First-principles data

## La1 N4 Zn1 Zr2 in Cmcm
r2SCAN meta-GGA results
resistivity times mean free path along worst axis: 93.9 ×10⁻¹⁶ Ω m²

## Mg1 Rh1 Sb1 in Pnma
r2SCAN meta-GGA results
resistivity times mean free path along worst axis: 31.7 ×10⁻¹⁶ Ω m²

## TiRhZn2 in P21/m
r2SCAN meta-GGA results
resistivity times mean free path along worst axis: 18.5 ×10⁻¹⁶ Ω m²

## Y2PtCu3Ga4 in P-4m2
r2SCAN meta-GGA results
resistivity times mean free path along worst axis: 18.6 ×10⁻¹⁶ Ω m²

## Ga2 Mg1 Pt3 in P6/mmm
r2SCAN meta-GGA results
resistivity times mean free path along worst axis: 36.3 ×10⁻¹⁶ Ω m²

## Au1 S2 Ta14 in R-3
r2SCAN meta-GGA results
resistivity times mean free path along worst axis: 27.2 ×10⁻¹⁶ Ω m²

## Al1 Pd1 Zr1 in Cmcm
r2SCAN meta-GGA results
resistivity times mean free path along worst axis: 14.6 ×10⁻¹⁶ Ω m²

## Rh2 Ta1 Zn1 in I4/mmm
r2SCAN meta-GGA results
resistivity times mean free path along worst axis: 37.3 ×10⁻¹⁶ Ω m²